Calculated properties

We ran r2SCAN on lead bismuth oxyiodide (PbBiO2I) in I4mm and found that its volume is 23 Å3/atom.
We ran linear response in PBEsol on CaAg in Cmcm and found that its electron-phonon coupling constant is 0.24.
We ran r2SCAN+D4 on antimonyl iodide (SbOI) in P4/nmm and found that its mass density is 6.27 g/cm³ and its energy above the lowest-energy combination of other phases is 84 meV per atom.
We ran HSE06 on K2BaSrAs2 in R3m and found that its calculated lowest direct bandgap is 1.88 eV.
When C4 O11 Ta2 in Cmmm is calculated with r2SCAN+rVV10, the formation energy is -1.9 eV per atom.
We ran PBEsol, harmonic on Ba1 Bi2 Na4 in R-3m (element: Ba) and found that its lowest q = 0 optical phonon frequency ω calculated with PBEsol (imaginary frequencies given as negative) is 44 cm^-1, its PBEsol maximum zone-center phonon frequency without the nonanalytic term is 185 cm^-1, its lowest cell-doubling zone-boundary phonon frequency from PBEsol (imaginary frequencies given as negative) is -2 cm^-1 and its highest phonon frequency calculated with PBEsol is 195 cm^-1.
We ran r2SCAN on Br3 I3 O1 Sr4 in P63mc and found that its total magnetic moment per atom is 0.0 Bohr magnetons per atom.
When Ba4HgZnAs4 in I222 is calculated with HSE06, the calculated electronic band gap is 1.0 eV.
We ran r2SCAN+rVV10 on Cu1 Rb1 S1 in Cmcm and found that its calculated electronic band gap is 1.8 eV.
When In3 Li2 P5 Zn2 in I-4m2 is calculated with DD-r2SCANH with spin-orbit coupling, the calculated electronic band gap is 1.8 eV.
When cubic potassium hexafluoroaluminate is calculated with r2SCAN, of the electrons alone, at long wavelengths, the Δn is 0.000 and the optical refractive index is 1.386. As measured, K3AlF6 (I41/a) has a refractive index of 1.377 (at 589 nm).
When Lu5 Ni1 Pb3 in P63/mcm is calculated with r2SCAN, the volume is 25 Å3/atom.
When As2 O1 Yb4 in I4/mmm is calculated with r2SCAN, the volume is 22 Å3/atom.
When Ge3 Na1 P3 in Pmc21 is calculated with r2SCAN+rVV10 (remark: without LO-TO splitting), the highest optical phonon frequency at Γ is 403 cm^-1.
When As1 Lu1 Pd1 in P63mc is calculated with r2SCAN, the mass density is 10.42 g/cm³, the energy above the lowest-energy combination of other phases is 72 meV per atom, the cohesive energy is 4.95 eV per atom and the electronic density of states at the Fermi level N(EF) is 0.05 per eV per atom.
When Ga1 P1 Se3 in R-3 is calculated with a calculation of effective masses (r2SCAN on HSE06+D3's structure, without spin-orbit coupling), the lowest hole effective mass in any crystal direction is 0.53 m0, the largest principal effective mass of holes is 4.53 m0, the separation ΔE between the top valence band and the next lower band at the hole band edge is 0.50 eV, the smallest splitting between the lowest and next conduction bands near the conduction band minimum is 0.06 eV, the closest approach in energy of the top valence band to the next lower band around the VBM is 0.36 eV and the energy separation between the CBM and the opposite-spin conduction band edge is 0.00 eV.